First-principles data

Compound & Space group & Case & Method & Remark & Result \\
\hline
O dangling bond (backed by one Al) with added H near the interface of amorphous Al2O3 on monolayer MoS2 & - & z = 0.3 Å into amorphous Al$_{2}$O$_{3}$, with z = 0 at interface 2 & r2SCAN+rVV10 & one site in one model; shallow levels aren't counted; a lower structure may be missing; a form with H as a separate proton is probably lower & stable charge state across the band gap of monolayer MoS$_{2}$ 0.00 e \\
P segregated to the coincidence interface between Ir(111) and TiN(001) & - & solute replacing the most open Ir atom, one per 1.02 nm², 16:11 surface-cell coincidence, 4.3° rotation, strain on TiN 3.6% and 0.3% & r2SCAN & not checked against measurements; an idealized interface, with no sites tried inside the TiN & solute segregation energy, referenced to a substitutional site in bulk Ir (negative values favour segregation) -0.86 eV \\
substitutional Bi on the Ta site in amorphous Ir$_{45}$Ta$_{55}$ & - & averaged over sites & r2SCAN & a learned potential made the glass & QTAIM charge of Bi -0.21 e; V$_{Bader}$(Bi) 19.8 Å^3; Bi magmom 0 μ_B; distance from Bi to its nearest neighbor 2.73 Å \\
Mo3Si & Pm-3n & S migration by the interstitial mechanism, under 1 bar of S2, as if the solution stayed dilute and no compound formed & RPBE + harmonic transition-state theory on rescaled r2SCAN geometries and vibrations & not checked against measurements & log10 permeability in atoms/(m·s) at 100 °C -54.4; log10 permeability in atoms/(m·s) at 400 °C -22.1; log10 permeability in atoms/(m·s) at 800 °C -7.2 \\
H-terminated Si(111) (one H per top Si atom) with 1.7 HCl per nm² adsorbed & - & removal of one surface atom as SiHCl2(g), periodic surface cell, 1.15 nm² in area & r2SCAN+rVV10 & not checked against measurements; a rebuilt layer, which a real surface needn't reach; an upper bound & energy cost of removal at the easiest site found, with any ligands abstracted from the surface 2.99 eV \\
the reaction Sc(acac)3* → Sc(acac)2* + acac* on Al/Sc-terminated Al3Sc(111) precovered with 15.3 Al per nm² & - & 2.03 nm² cell, acac: acetylacetonate & harmonic transition-state theory on RPBE//rev-vdW-DF2 & the surface itself rearranges; an adsorbed state may be short-lived; the barrier may be far too high, as the path may not begin at the reactant's lowest pose; DFT didn't follow the whole path; may be too fast, as any rise to the separated fragments isn't counted; the reactant is unbound in this method, so this means little & log10 k$_{fwd}$ (s⁻¹) at 200 °C 4.7; log10 k$_{fwd}$ (s⁻¹) at 300 °C 6.3; log10 k$_{fwd}$ (s⁻¹) at 400 °C 7.5 \\
4H-SiC & P63mc & C on Si's site next to Mg on Si's site, on the hexagonal site of Si and the quasi-cubic site of Si, net spin 2 μB at charge 0 and 1 μB at charge -1, in a metastable form at charge -1 & HSE06 & the spin is unsure; such barriers missed their lab check, and real ones can be far lower & Marcus activation energy for hole capture by the defect in charge state -1 0.11 eV \\
bare monoclinic HfO2(001) & - & surface Hf atom (bonded to 6 O, and to Cl of the adsorbate; 1.1 Å below the adsorbate-free surface's top heavy atom) beside intact adsorbed TiCl4, coverage 0.95 per nm² & r2SCAN+rVV10 & the surface is metastable, as it has a lower form; at best metastable, as a reacted form is lower & shortest Hf–O bond 2.00 Å; distance from Hf to its farthest bonded O neighbor 2.41 Å; hafnium–chlorine bond distance to the adsorbate 2.78 Å \\
(V_N + S) near the interface of polar-oriented GaN with overlying Si$_{3}$N$_{4}$ & - & 1.4 Å into the GaN from its (0001) gallium-face interface with Si$_{3}$N$_{4}$ (interface 1) & r2SCAN & one site in one model; not checked against measurements & binding energy of S relative to a free S atom (positive if bound), charge state +1 before and after binding 4.77 eV; binding energy relative to an isolated S atom (positive if bound) with the Fermi level at the valence band maximum of GaN 4.77 eV; E$_{b}$ vs. free S atom (E$_{F}$ = E$_{v}$ + E$_{g}$/2 in GaN, > 0 if bound) 4.77 eV; binding energy relative to an isolated S atom with the Fermi level at the conduction band minimum of GaN (positive = bound) 4.76 eV \\
ZnF2(101) & - & reaction Zn* + F* + SiCl4(g) → ZnCl* + SiFCl3(g) at a top Zn atom (originally bonded to 5 F), 1.32 nm² cell & rev-vdW-DF2//r2SCAN+rVV10 & not checked against measurements & reaction energy for uptake of the ligand -0.87 eV \\
Ca-substituted polar orthorhombic Hf$_{0.5}$Zr$_{0.5}$O$_{2}$ with Ca on 6.25% of cation sites and 3.12% of the O sites vacant to compensate it & - & +2% biaxially strained (001) film, disorder represented by a single Hf$_{15}$Zr$_{15}$Ca$_{2}$O$_{62}$ SQS, concerted polarization flip via Pbcm as the oxygens pass between cations from one side of their plane to the other & LDA & not checked against measurements & ferroelectric switching barrier 137.2 meV per formula unit; ΔE between final and initial polarization states, E$_{final}$ − E$_{initial}$, with dopants kept on their original sites 0.9 meV per formula unit; P$_{s}$ = ΔP/2 along the c axis 64.5 μC cm⁻² \\
aqueous acid attack by H$_{3}$O⁺ on cluster-modeled SiO$_{2}$ (SiF$_{3}$-OSi(OH)$_{3}$) with hydrolytic Si-O bond rupture & - & plus 2 explicit H2O, etchant conc. 1 M, proceeding associatively & ωB97M-V/SMD//B3LYP-D4 & this method missed its lab check; in ωB97M-V/SMD it lies below a neighboring minimum, so is no barrier from that side; probably too high, as the hydronium must stay beside the bond & ΔG(TS3, H transfer) vs. separated reactants at 25 °C 54.2 kJ mol⁻¹; ΔG$_{TS4}$ relative to the sum of the isolated reactants (H transfer, T = 25 °C) 58.6 kJ mol⁻¹ \\
Ag(100) surface carrying 6.0 adsorbed oxygen atoms per nm², with no termination before adsorption & - & removal of one surface atom as AgO(g), periodic surface cell, 1.33 nm² in area & r2SCAN+rVV10 & not checked against measurements; an upper bound & energy cost of removal at the easiest site found, with any ligands abstracted from the surface 4.60 eV \\
zinc-blende indium monophosphide & F-43m, cubic & carbon-on-phosphorus substitution neighboring a cadmium-on-indium substitution, charge -1, spin 1/2, about C3v symmetry, nucleus: In with 4 P at 2.56 to 2.57 Å, 6.24 Å from the atom with the most spin, mean of 3 alike & r2SCAN on HSE06 geometries & - & Voronoi spin population of the atom 0.004 electrons \\
rearranged form of fluorinated α-Al2O3(1-102), with terminal F and bridging F, after adsorbing 3.3 HF per nm² & - & periodic surface cell, 1.22 nm² in area & r2SCAN+rVV10 & a rebuilt layer, which a real surface needn't reach & vacuum-level shift ΔE$_{vac}$ from the unmodified surface, with the slab-interior potential as reference 0.77 eV \\
In–N bond cleavage in In(OH)F(H$_{2}$O)-NHIn(OH)$_{2}$(H$_{2}$O) (a cluster model of InN) by HF$_{2}$⁻ in aqueous solution & - & extra explicit waters: 3, etchant: 1 M, path: new group binds to the metal first & ωB97M-V/SMD//B3LYP-D4 & this method missed its lab check; includes the metal's uptake of water; the metal may hold too few waters; forms with a further bridge, which can be much lower, were left out & TS1 (In–F bond making, In–O bond breaking) ΔE$_{el}$ vs. infinitely separated reactants -121.1 kJ mol⁻¹ \\